When Ru2LaP2 (I4/mmm) is measured, the band gap is 0 eV (a metal, no gap).
Q: What does HSE12s give for Ru2LaP2 (Fmmm)?
A: The calculated band gap E_g is 0.00 eV.

Task: estimate the DFT (LDA) result for Sc2CsRbTe4 (P-6m2).
Answer: calculated band gap E_g 0.68 eV

Q: What does PBEsol+SOC give for ZrNbAl (P63/mmc)?
A: The calculated band gap E_g is 0.00 eV.

Task: estimate the WC result for In2Y4O9 (Cm).
Answer: calculated band gap E_g 2.17 eV

Q: What does r2SCAN+D3(BJ)-ATM give for Sn3Zn4GeN8 (P1) (pressurized to 5 GPa)?
A: The calculated band gap E_g is 0.98 eV.

Q: What does DFT-HSE06 give for SnSiGe2 (P3m1)?
A: The calculated band gap E_g is 0.22 eV.

Q: What does DFT-HSE06 give for GaNbO4 (gallium niobate) (C2/m)?
A: The calculated band gap E_g is 5.13 eV.

Q: What does HSE06+D3(BJ) give for 1T-TaS2 (P-3m1) (+1.2% biaxial strain in the (0001) plane)?
A: The calculated band gap E_g is 0.00 eV.

Q: What does DFT-HSE06 give for Hg4SeTe3 (P3m1)?
A: The calculated band gap E_g is 0.00 eV.

Task: estimate the DFT-PBEsol result for TaTi2N3 (Amm2).
Answer: calculated band gap E_g 0.00 eV

Measurements on unstrained InSb (zincblende, F-43m) find a band gap of 0.18 eV (298 K).
Q: What does r2SCAN+SOC give for wurtzite indium antimonide (+5.4% [1-100]/[0001] shear strain) (remark: doubtful: the gap is so narrow that the bands may be crossed or inverted)?
A: The calculated band gap E_g is 0.02 eV.

Task: estimate the DFT-r2SCAN result for K2BaTa2O7 (I4/mmm).
Answer: calculated band gap E_g 2.58 eV